HSE run on (110)-oriented Ti₃Sn₇O₂₀ surface in Cmmm, 5 O termination above Ti₂Sn₃, from the bulk band edges finished: ionization potential = 8.89 eV
r²SCAN run on (001)-oriented LiBa₂Cu₃O₆ surface in Fmmm, 2 Ba termination above 2 O, from the bulk band edges (remark: The ionisation energy lies outside the usual range, so it may be wrong) finished: ionization potential = 1.66 eV
HSE run on (0001)-oriented SrBi₂O₆ surface in P3̄1m, half a plane of Sr termination above 3 O, from the bulk band edges finished: ionization potential = 6.58 eV
r²SCAN run on (100)-oriented orthorhombic Al₂Mo₃O₁₂ surface, O termination above O and MoO, from the bulk band edges finished: ionization potential = 8.80 eV
HSE run on (100)-oriented rutile ZnF₂ surface, F termination above Zn, from the bulk band edges finished: ionization potential = 10.54 eV
r2SCAN+rVV10 run on (111)-oriented C₁₂H₆Li₂O₄ surface in P2₁/c, O (out of HC₃O) termination above 2 H, HC₃ (out of HC₃O) and H, from the bulk band edges finished: ionization potential = 6.30 eV
HSE run on quadruple perovskite YCu3Fe4O12 in Im-3, (100) surface, ending in half a plane of Fe over 2 O, from the bulk band edges finished: ionization potential = 7.38 eV
HSE run on (010)-oriented TlFe₂Se₂ surface in Cmcm, Tl termination above Se, from the bulk band edges finished: ionization potential = 3.60 eV